Task: estimate the MACE-MPA-0 (machine-learned potential) result for MnAg2SiSSe3 (Cm).
Answer: incompressibility 48 GPa

Task: estimate the DFT-PBEsol result for Au3Cr (P6_3/mmc) (spins parallel).
Answer: net magnetic moment μ 1.05 μ_B/atom

Q: What does rMS-RPBEl give for Sr2PtCd (R3m) (remark: doubtful)?
A: The average v_F is 4.694 10⁵ m/s.

Task: estimate the DFT-r2SCAN result for Ba2SnTeS6 (Pmn21).
Answer: heat of formation -1.13 eV atom⁻¹

Task: estimate the DFT-PBEsol result for FeLiSe2 (R-3m).
Answer: electronic density of states near the Fermi level (within about 0.2 eV) 0.935 states/eV per atom, average v_F 1.162 10⁵ m/s, spin polarization near E_F -96.60 %, maximum local spin moment 0.941 μB and relative total energy (I41/amd phase taken as zero) -55.17 meV atom⁻¹

Task: estimate the DFT-HSE06 result for Ti2NbSSe5 (P3m1).
Answer: theoretical E_gap 0.00 eV

Task: estimate the MACE-MPA-0 (machine-learned potential) result for Zn2Cd3MgTe6 (Cm).
Answer: heat of formation -0.55 eV atom⁻¹

Task: estimate the r²SCAN+D3(BJ) result for W3S2Se2Te2 (P3m1).
Answer: electron effective mass m* 0.62 m_0

Q: What does optB86b-vdW give for Zn2Rh4HfCd (P4/mmm)?
A: The electronic density of states near the Fermi level (within about 0.2 eV) is 0.381 states/eV per atom.

Q: What does evGW0@r²SCAN give for MgCaRb2Sb2 (P-4m2) (+0.5% uniaxial strain along [001])?
A: The theoretical min. direct gap is 2.255 eV.

Task: estimate the DFT-HSE06 result for Zn2CdSe2Te (P3m1).
Answer: theoretical min. direct gap 0.756 eV and hole conductivity effective mass (directional harmonic mean) 0.342 m_0

Task: estimate the DFT-r2SCAN result for Ag5SbS4 (C2/m).
Answer: S-site bond length averaged over the 6 nearest neighbours 2.706 Å